Computed values

Task: estimate the DD-RSH-CAM result for As-site W (WAs) in orthorhombic arsenic pentoxide (Wyckoff position 4a (0.12, 0.65, 0.9)) (remark: further charges may be stable).
Answer: E(+1/0) - E_VBM 4.09 eV and E_CBM - E(+1/0) 1.82 eV